Crystal  Symmetry  Functional  Energy of mixing from SiC and TaC in the F-43m structure [meV/atom]
TaSi3C4  P-43m, cubic  DFT-PBE  315.8